compound & case & theory & remark & result \\
\hline
non-crystalline In–Ga–Zn oxide with [In]:[Ga]:[Zn] = 2:1:1 & O atom (neighbours In at 2.08 Å (which has 6 O), In at 2.15 Å (4 O), In at 2.15 Å (5 O), In at 2.57 Å (5 O); 3.49 Å from the defect) at an O vacancy (charge 0; the missing O was bonded to 4 In; nearest metals In at 1.9 Å, In at 2.2 Å, In at 2.6 Å, In at 2.7 Å and Zn at 3.2 Å) & HSE06 on r2SCAN geometries & such values missed their lab check; a learned potential made the glass & oxygen-17 quadrupolar coupling C_Q -2.67 MHz; EFG asymmetry parameter η 0.41 \\
a-InGaZnO₄ & O atom (bonded to 2 In and 1 Ga; 3.68 Å from the defect) at interstitial H (charge +1; as a hydroxyl; nearest metals Zn at 2.2 Å, In at 2.6 Å, Ga at 2.7 Å, In at 2.8 Å and Ga at 2.9 Å) & HSE06 on r2SCAN geometries & such values missed their lab check; a learned potential made the glass & oxygen-17 quadrupolar coupling C_Q 4.53 MHz \\